Calculated properties

compound, space group, case, functional, remark, result
Ni₄PdFe, "C2/m, monoclinic", -, HSE06 hybrid DFT, -, net moment 1.2 μB/atom
KInTe2, I-42d, -, r2SCAN meta-GGA, -, energy of formation -0.8 eV/atom
ZrHf₃Mg₃, "P6₃/m, hexagonal", -, PET-MAD-S 1.6 (machine-learned potential), -, bulk modulus 67 GPa
SnAgMg, "F4̄3m, cubic", "neutral magnesium-on-silver antisite defect, relative to the pure elements, supercell of 24 atoms", DFT-LDA, doubtful: it includes the strain energy of another functional's geometry, defect formation energy 0.5 eV
AlGaZnS₄, "I4̄, tetragonal", "gold-on-zinc substitution, 1 of 5 replaced", HSE06 hybrid DFT, -, lattice constant a 5.404 Å; lattice constant c 10.28 Å; mean distance from the doped site to its 4 nearest neighbours 2.449 Å; change in volume per atom 1.201 %
Zn₃Ni₄Mn₂, "C2/m, monoclinic", "(001)-oriented surface, 22.1 Å thick layer", AM05, -, density of states within about 0.2 eV of the Fermi level 0.583 states/eV per atom; spin polarisation near the Fermi level -4.22 %; largest spin moment on one atom 3.031 μB
Zr4Ni7Ge6, Im-3m, "Sb substituting for Ge, 1 in 12", HSE06 hybrid DFT, doubtful: it includes the strain energy of another functional's geometry, substitution energy 0.3 eV
MoHfAs, "P31m, trigonal", "germanium-on-arsenic substitution (9-fold site), 1 of 9 replaced", HSE06 hybrid DFT, -, density of states within about 0.4 eV of the Fermi level 0.389 states/eV per atom
GaInYLa, "F4̄3m, cubic", "(110)-oriented surface, 7.9 Å thick layer", GGA-PBEsol, -, surface energy 1.0 J/m2
Rh₂Co₃La, "Cmmm, orthorhombic", -, MACE-MPA-0 (machine-learned potential), -, volume 16 Å³/atom
Mg₄Ga₃InZn₈, "P1̄, triclinic", -, PET-OMAD-S (machine-learned potential), -, shear modulus (Hill average) 12.24 GPa; Young's modulus (Hill average) 33.98 GPa; highest zone-centre vibration of the computed cell 278.0 cm⁻¹; Poisson's ratio (Hill average) 0.388; longitudinal speed of sound in a polycrystal 3.398 km/s; transverse speed of sound in a polycrystal 1.456 km/s
PbIn₇O₁₂, "P1, triclinic", short dopant–dopant distance, HSE06 hybrid DFT, doubtful: it includes the strain energy of another functional's geometry, interaction energy of the pair (negative for attraction) -0.896 eV
CdHg4Zn3Te8, Cmm2, "neutral Hg interstitial, 32-atom cell", HSE06 hybrid DFT, -, calculated gap between filled and empty levels 0.000 eV
Ca6Sb5P, P31m, -, PET-OMat-S (machine-learned potential), -, shear modulus (Hill average) 17.77 GPa; Young's modulus (Hill average) 46.04 GPa; highest zone-centre vibration of the computed cell 239.7 cm⁻¹; energy of mixing from CaP and CaSb in the P-62m structure 24.50 meV/atom; Poisson's ratio (Hill average) 0.296; longitudinal speed of sound in a polycrystal 3.987 km/s
Rb₄OBr₂, "I4/mmm, tetragonal", -, DFT-LDA, doubtful: it includes the strain energy of another functional's geometry, energy of formation -1.6 eV/atom
PtSTe, "Pm, monoclinic", "selenium-on-sulfur substitution (site 3 of 4), 1 of 16 replaced", r2SCAN+D3(BJ)+SOC, -, density of states within about 0.4 eV of the Fermi level 0.325 states/eV per atom
CuPd₂Mg, "C2/m, monoclinic", "zinc-on-copper substitution, 1 of 8 replaced", GGA-PBEsol, -, lattice constant a 5.875 Å; lattice constant b 5.881 Å; lattice constant c 7.148 Å; mean distance from the doped site to its 14 nearest neighbours 2.819 Å; change in volume per atom 0.346 %
HfMnSb₂, "P3̄m1, trigonal", -, GGA-PBEsol, -, density of states within about 0.2 eV of the Fermi level 0.670 states/eV per atom; mean Fermi velocity 3.714 10⁵ m/s; spin polarisation near the Fermi level -2.25 %; shear modulus (Hill average) 46.82 GPa; Young's modulus (Hill average) 115.9 GPa; elastic constant C11 104.9 GPa
Sn₃Y₁₀As₃, "P6̄2m, hexagonal", "neutral arsenic vacancy, relative to the pure elements, supercell of 32 atoms", PET-MAD-S 1.6 (machine-learned potential), -, defect formation energy 4.3 eV
AlAu₂Hf, "P6₃/mmc, hexagonal", -, r2SCAN+SOC, doubtful: it includes the strain energy of another functional's geometry, energy of formation -0.6 eV/atom
Ca2Mg2Ag3Au5In4, Cm, -, mBEEF, doubtful: it includes the strain energy of another functional's geometry, energy of mixing from CaMgAu4In2 and CaMgAg4In2 in the R-3m structure -26.96 meV/atom
AgPd₂Ca₃, "P4/mmm, tetragonal", "(110)-oriented surface, 10.0 Å thick layer", r2SCAN meta-GGA, -, surface energy 0.7 J/m2
Zn₂Si₂P₃Sb, "C2, monoclinic", -, r2SCAN meta-GGA, -, shear modulus (Hill average) 51.69 GPa; Young's modulus (Hill average) 128.0 GPa; Poisson's ratio (Hill average) 0.238; longitudinal speed of sound in a polycrystal 6.122 km/s; transverse speed of sound in a polycrystal 3.591 km/s; elastic Debye temperature 431.0 K
Ni3Ti-type Pd₃Ti, -, "molybdenum-on-titanium substitution (site 2 of 2), 1 of 12 replaced", r2SCAN meta-GGA, -, lattice constant a 5.502 Å; lattice constant c 9.018 Å; mean distance from the doped site to its 12 nearest neighbours 2.750 Å; change in volume per atom 0.153 %
Sr2MgBi2, Cmc21, -, r2SCAN+SOC, -, calculated band gap 0.5 eV
Al₄Co₅Ta, "P4/mmm, tetragonal", -, PBEsol+SOC, -, density of states within about 0.2 eV of the Fermi level 0.406 states/eV per atom
Sb₂SSe₂, "R3̄m, rhombohedral", -, HSE06+D3, -, volume 26 Å³/atom
SnPtMg₄, "R3̄m, rhombohedral", -, HSE06 hybrid DFT, -, bulk modulus 54 GPa
MoW₇, "R3̄m, rhombohedral", -, r2SCAN+SOC, -, density of states within about 0.4 eV of the Fermi level 0.419 states/eV per atom
Mo3VSeTe7, P3m1, -, DFT-LDA, "doubtful: the moment doesn't fit the electron count, so bands are partly filled on this k-mesh", largest spin moment on one atom 1.153 μB
Bi₂CsF₇, "Cmmm, orthorhombic", -, r2SCAN meta-GGA, -, hole mass (harmonic mean over directions) 0.820 m_e
Hg3STe2, Imm2, "(100) surface, 11.2 Å film", HSE06 hybrid DFT, -, electron affinity 4.4 eV